DFT results

Hg3S2Se (space group Cc), (010) surface, 12.7 Å film | PBEsol | ionization energy: 5.4 eV
wurtzite magnesium telluride (space group P6_3mc, #186), Li_Mg defect, 25% Li doping | PBEsol+D3(BJ) | computed gap between filled and empty levels: 0.000 eV